Computed values

Crystal & Symmetry & Theory & Remark & Mixing energy relative to VPd3 and VCu3 in the I4/mmm structure [meV per atom] \\
\hline
V2Cu3Pd3 & C222, orthorhombic & mBEEF & not the ground state; doubtful: it includes the strain energy of another functional's geometry & -112.2 \\
V2Cu5Pd & C222 & PBEsol & not the ground state; doubtful: the cell and its end members may not have kept one structure & 18.14 \\